Simulation summary

AMSET without the carriers' screening of phonons (r²SCAN's bands fitted to HSE06's, with spin-orbit coupling) predicts that INSeSnTh (space group Pmmn) (temperature: 600, bands: hse06, carriers: holes, doping: 19) has a μ_p at 600 K from AMSET of 43 cm²/(V s), an AMSET hole mobility along the second-best axis at 600 K of 59 cm²/(V s), a relative contribution of polar optical phonons to hole scattering in the pure crystal at 600 K of 97 %, an intrinsic hole–polar-phonon scattering rate at 600 K of 224.9 per ps, a μ_h (p = 10¹⁹ cm⁻³, 600 K, AMSET) of 41 cm²/(V s) and an electrical conductivity σ computed with AMSET for 10¹⁹ cm⁻³ hole doping at 600 K of 66 S/cm.